formula, symmetry, functional, remark, mh* (harmonic average over directions) [m_e]
orthorhombic Mg4Bi2AsPO12, Amm2, mTASK, -, 2.614
orthorhombic Ca2AlNO2, Cmc2_1, DFT-r2SCAN, doubtful, 4.407